DFT results

Sc5SbTe4 in I4/m, neutral C interstitial defect (C_{i}), 30-atom cell
functional: SCAN+rVV10
density of states N(E) averaged over approximately EF ± 0.4 eV: 0.568 states/eV per atom

CaYPd4Ga2 in P-6m2, neutral Y on the Ga site (Y_{Ga}), 32-atom cell
functional: LAK
density of states N(E) averaged over approximately EF ± 0.4 eV: 0.475 states/eV per atom

TaNb2W4Mo in Pmmm, neutral Mo vacancy (V_{Mo}), 32-atom cell
functional: HSE06 hybrid DFT
density of states N(E) averaged over approximately EF ± 0.4 eV: 0.505 states/eV per atom

TaW4S9Te in R3m, neutral Te-on-W antisite (site 1 of 4), 45-atom cell
functional: optB88-vdW
density of states N(E) averaged over approximately EF ± 0.4 eV: 0.214 states/eV per atom

NbPd6Cu in P4/mmm
functional: DFT-LDA
density of states N(E) averaged over approximately EF ± 0.4 eV: 0.771 states/eV per atom

Ge3SiC in C2/m, neutral C on the Si site (C_{Si}), 30-atom cell
functional: HSE06 hybrid DFT
density of states N(E) averaged over approximately EF ± 0.4 eV: 0.029 states/eV per atom

Ca3Ag2Al9 in C2/m, Ge atom occupying an Al lattice site (Ge_{Al}) (8-fold site), 1 in 18
functional: HSE06 hybrid DFT
density of states N(E) averaged over approximately EF ± 0.4 eV: 0.257 states/eV per atom

Ta2CSeS in P2/m
functional: r2SCAN+D3(BJ)
density of states N(E) averaged over approximately EF ± 0.4 eV: 0.230 states/eV per atom
E_mix (ref. Ta2CS2 and Ta2CSe2, both R-3m): -0.063 meV/atom

NiCu2Zn3 in P-3m1, Pt atom occupying a Cu lattice site (Pt_{Cu}) (site 3 of 3), 1 in 12
functional: GGA-PBEsol
density of states N(E) averaged over approximately EF ± 0.4 eV: 0.357 states/eV per atom

WC-type ZrTe, Mn atom occupying a Zr lattice site (Mn_{Zr}), 1 in 18
functional: BLYP
density of states N(E) averaged over approximately EF ± 0.4 eV: 0.424 states/eV per atom
spin polarization around the Fermi energy: 10.63 %
total spin magnetic moment of the cell: 3.552 μB
maximum local spin moment: 3.922 μB

Rh7Sn in Fm-3m, In atom occupying a Sn lattice site (In_{Sn}), 1 in 4
functional: GGA-PBEsol
density of states N(E) averaged over approximately EF ± 0.4 eV: 1.091 states/eV per atom

In2Al2N3P in Pm, neutral In on the Al site (In_{Al}) (site 2 of 4), 32-atom cell
functional: GGA-PBEsol
density of states N(E) averaged over approximately EF ± 0.4 eV: 0.055 states/eV per atom

Ti2NbRu3 in P4/mmm
functional: r2SCAN+rVV10
density of states N(E) averaged over approximately EF ± 0.4 eV: 0.574 states/eV per atom

SnSi2Ge3 in P21, neutral Sn on the Ge site (Sn_{Ge}) (next to 1 Si and 3 Sn), 24-atom cell
functional: HSE06 hybrid DFT
density of states N(E) averaged over approximately EF ± 0.4 eV: 0.070 states/eV per atom

Hf3ZrTi2Ag6 in Cmm2
functional: GGA-PBEsol
density of states N(E) averaged over approximately EF ± 0.4 eV: 0.559 states/eV per atom
isotropic shear modulus μ (Hill approximation): 57.35 GPa
E_Hill: 150.0 GPa
highest phonon frequency at q = 0 for the cell used in the calculation: 239.4 cm-1
E_mix (ref. HfZrAg2 and HfTiAg2, both P4mm): 7.910 meV/atom
Poisson's ratio (Voigt–Reuss–Hill average): 0.308

Li2CuAgO4 in Pmm2
functional: HSE06 hybrid DFT
density of states N(E) averaged over approximately EF ± 0.4 eV: 0.234 states/eV per atom

W2Mo5C7 in P-6m2, Ta atom occupying a Mo lattice site (Ta_{Mo}) (site 1 of 3), 6.67% Ta
functional: MGGAC
density of states N(E) averaged over approximately EF ± 0.4 eV: 0.213 states/eV per atom

RuCu3Al6 in P3m1, Pb substituting for Al (site 1 of 6), 1 in 18
functional: GGA-PBEsol
density of states N(E) averaged over approximately EF ± 0.4 eV: 0.228 states/eV per atom

IrCo5Al6 in C2/m
functional: GGA-PBEsol
density of states N(E) averaged over approximately EF ± 0.4 eV: 0.458 states/eV per atom

La8SnBi4Te3 in R-3m, Sb substituting for Bi (site 1 of 2), 1 in 8
functional: GGA-PBEsol
density of states N(E) averaged over approximately EF ± 0.4 eV: 0.370 states/eV per atom

CaMg8 in I4/mmm, Zn substituting for Mg (next to 1 Ca and 11 Mg), 1 in 24
functional: GGA-PBEsol
density of states N(E) averaged over approximately EF ± 0.4 eV: 0.478 states/eV per atom

Ti4Al3 in Cmmm
functional: DFT-LDA
density of states N(E) averaged over approximately EF ± 0.4 eV: 0.722 states/eV per atom

Ir3PtNi4Si8 in Pm
functional: HISS
density of states N(E) averaged over approximately EF ± 0.4 eV: 0.161 states/eV per atom

PdCu5Zn6 in C2/m, Au atom occupying a Zn lattice site (Au_{Zn}) (next to 6 Cu, 2 Pd and 4 Zn), 1 in 18
functional: HSE06 hybrid DFT
density of states N(E) averaged over approximately EF ± 0.4 eV: 0.215 states/eV per atom